DFT results

crystal; case; theory; remark; result
fragmentation of surface-bound Al(C2H5)3 into Al(C2H5)2 and C2H5 adsorbates on Al-terminated Al3Ta(110) after preadsorption of 17.9 × 10¹⁴ Ta atoms/cm²; 1.4 nm² cell; harmonic transition-state theory on rev-vdW-DF2; "this method missed its lab check on clean surfaces' barriers; an adsorbed state may be short-lived; it may split as it lands; no saddle, as the path falls straight to the products; may be too fast, as any rise to the separated fragments isn't counted"; "log10 of the forward rate constant in s⁻¹ (200 °C) 13.0; log10 of the forward rate constant in s⁻¹ (300 °C) 13.1; log10 of the forward rate constant in s⁻¹ (400 °C) 13.1"
*RuCl2(CO)3 → *RuCl(CO)3 + *Cl on Ru(0001) predosed with hydrogen to 9.8 atoms nm⁻²; 1.02 nm² cell; harmonic transition-state theory on RPBE//rev-vdW-DF2; may be too fast, as any rise to the separated fragments isn't counted; "log10 of the forward rate constant in s⁻¹ (200 °C) 11.9; log10 of the forward rate constant in s⁻¹ (300 °C) 12.1; log10 of the forward rate constant in s⁻¹ (400 °C) 12.1; log10 of the reaction probability per collision from the gas (300 °C, if the layer doesn't block it) 0.0"
decomposition AlH2(CH3)* → AlH2* + CH3* on θ-CuAl2(101) with Al/Cu termination; -; harmonic transition-state theory on RPBE//rev-vdW-DF2; -; "log10 of the forward rate constant in s⁻¹ (200 °C) 4.9; log10 of the forward rate constant in s⁻¹ (300 °C) 6.3; log10 of the forward rate constant in s⁻¹ (400 °C) 7.2; log10 of the backward rate constant in s⁻¹ (300 °C, per site at unit coverages) 8.5; log10 of the reaction probability per collision from the gas (300 °C) -1.5"
reaction Ti(N(CH3)2)2Cl2* → Ti(N(CH3)2)2Cl* + Cl* on Si-terminated C54-TiSi2(111) precovered with 8.8 Si per nm²; 1.36 nm² cell; harmonic transition-state theory on RPBE//rev-vdW-DF2; "DFT didn't follow the whole path; may be too fast, as any rise to the separated fragments isn't counted; the reactant is unbound in this method, so this means little"; "log10 of the forward rate constant in s⁻¹ (200 °C) 11.3; log10 of the forward rate constant in s⁻¹ (300 °C) 11.7; log10 of the forward rate constant in s⁻¹ (400 °C) 12.0"
reaction Rh(hfac)(CO)2* → Rh(hfac)(CO)* + CO* on Rh(111) precovered with 2.5 CH3 per nm²; 1.57 nm² cell, hfac: hexafluoroacetylacetonate; harmonic transition-state theory on optB88-vdW//rev-vdW-DF2; "the same calculation in rev-vdW-DF2 missed its lab check on clean surfaces' barriers; the search may have missed a lower arrangement of the layer; may be too fast, as any rise to the separated fragments isn't counted"; "log10 of the forward rate constant in s⁻¹ (200 °C) 11.1; log10 of the forward rate constant in s⁻¹ (300 °C) 11.5; log10 of the forward rate constant in s⁻¹ (400 °C) 11.8; log10 of the reaction probability per collision from the gas (300 °C, if the layer doesn't block it) 0.0"
the reaction Ni(CH2CHCH2)* → Ni(CH2CHCH)* + H* on Ni/Si-terminated NiSi(010) (axes b < a < c); -; harmonic transition-state theory on optB88-vdW//rev-vdW-DF2; the same calculation in rev-vdW-DF2 missed its lab check on barriers; "log10 of the forward rate constant in s⁻¹ (200 °C) 4.9; log10 of the forward rate constant in s⁻¹ (300 °C) 6.2; log10 of the forward rate constant in s⁻¹ (400 °C) 7.2; log10 of the backward rate constant in s⁻¹ (300 °C, per site at unit coverages) 7.4"
reaction Mo((CH3)3CN)2Cl2* → Mo(CH3C(CH2)(CH3)N)((CH3)3CN)Cl2* + H* on Mo(110) precovered with 2.3 (CH3)3CN per nm²; 1.75 nm² cell; harmonic transition-state theory on rev-vdW-DF2; "this method missed its lab check on clean surfaces' barriers; it may split as it lands; may be too fast, as any rise to the separated fragments isn't counted"; "log10 of the forward rate constant in s⁻¹ (200 °C) 7.5; log10 of the forward rate constant in s⁻¹ (300 °C) 8.5; log10 of the forward rate constant in s⁻¹ (400 °C) 9.3"
the reaction Al(C2H5)3* → Al(C2H5)2* + C2H5* on Al/Ni-terminated NiAl(110) precovered with 3.0 (EtCp) per nm²; 1.64 nm² cell; harmonic transition-state theory on RPBE//rev-vdW-DF2; "it may split as it lands; may be too fast, as any rise to the separated fragments isn't counted; the reactant is unbound in this method, so this means little"; "log10 of the forward rate constant in s⁻¹ (200 °C) -3.7; log10 of the forward rate constant in s⁻¹ (300 °C) -1.2; log10 of the forward rate constant in s⁻¹ (400 °C) 0.5"
the reaction Ir(EtCp)(cod)* → Ir(EtCp)* + cod* on Ir(111) precovered with 5.6 CO per nm²; 1.61 nm² cell, cod: 1,5-cyclooctadiene; harmonic transition-state theory on rev-vdW-DF2; "this method missed its lab check on clean surfaces' barriers; the barrier may be too high, as the path starts above the reactants' lowest state; DFT didn't follow the whole path; may be too fast, as any rise to the separated fragments isn't counted"; "log10 of the forward rate constant in s⁻¹ (200 °C) -9.5; log10 of the forward rate constant in s⁻¹ (300 °C) -5.6; log10 of the forward rate constant in s⁻¹ (400 °C) -2.9; log10 of the reaction probability per collision from the gas (300 °C, if the layer doesn't block it) -12.0"
reaction AlH3(N(CH3)3)* → AlH2(N(CH3)3)* + H* on Al-terminated γ-TiAl(110) precovered with 7.3 Br per nm²; 1.37 nm² cell; harmonic transition-state theory on rev-vdW-DF2; "this method missed its lab check on clean surfaces' barriers; the surface itself rearranges; the layer rearranges into a lower form than its reference; an adsorbed state may be short-lived; it may split as it lands; the layer has a lower arrangement that the search missed; counts from the reactant's rearranged layer; the top may be too high, as its layer is in a higher form than the reactant's; may include a further rebuilding of the surface; may be too fast, as any rise to the separated fragments isn't counted"; "log10 of the forward rate constant in s⁻¹ (200 °C) 11.0; log10 of the forward rate constant in s⁻¹ (300 °C) 11.4; log10 of the forward rate constant in s⁻¹ (400 °C) 11.6"
reaction TiCpCl3* + H* → TiCpCl2* + HCl* on Al-terminated Al3Ti(110) precovered with 17.1 H per nm²; 1.4 nm² cell; harmonic transition-state theory on RPBE//rev-vdW-DF2; "the layer rearranges into a higher form than its reference, and a lower one may exist; the search may have missed a lower arrangement of the layer; may be too fast, as any rise to the separated fragments isn't counted"; "log10 of the forward rate constant in s⁻¹ (200 °C, per site at unit coverages) -9.9; log10 of the forward rate constant in s⁻¹ (300 °C, per site at unit coverages) -5.8; log10 of the forward rate constant in s⁻¹ (400 °C, per site at unit coverages) -2.9"
elementary step Al(C2H5)Cl* → Al(C2H5)* + Cl* on the Al/Cu-terminated η2-CuAl(001) surface, with cell axes ordered b < c < a; -; harmonic transition-state theory on r2SCAN+rVV10//rev-vdW-DF2; the same calculation in rev-vdW-DF2 missed its lab check on barriers; "log10 of the forward rate constant in s⁻¹ (200 °C) 6.1; log10 of the forward rate constant in s⁻¹ (300 °C) 7.2; log10 of the forward rate constant in s⁻¹ (400 °C) 8.0; log10 of the backward rate constant in s⁻¹ (300 °C, per site at unit coverages) 8.8"